Computed values

Crystal	Space group	System	Theory	Remark	Atomic spin population (Voronoi partitioning) [electrons]	l = 0 projected spin population in the atom's PAW sphere [electrons]	net p-electron spin within the atom's projector augmented-wave sphere [electrons]	Nd↑ − Nd↓ in the atom's PAW sphere [electrons]
polar orthorhombic HfO2	Pca2_1	Al_Hf–F_O center, charge -1, spin 1/2, on the O site with 3 Hf at a mean 2.10 Å, about C1 symmetry, nucleus: Hf with 7 O at 2.05 to 2.28 Å, 3.24 Å from the atom with the most spin	HSE	this charge is never the stable one; the electron may be partly the host's own	0.216	0.001	0.004	0.170